SrGa4Sn4 [No. 137] | DFT-r2SCAN | volume per atom 24.9 Å3/atom
YScO2S [No. 99] | DFT-r2SCAN | volume per atom 17.0 Å3/atom
KCr2O4 [No. 10] | r2SCAN+U | volume per atom 13.2 Å3/atom
Ba3SrPu2O9 [No. 12] | DFT-r2SCAN | volume per atom 17.2 Å3/atom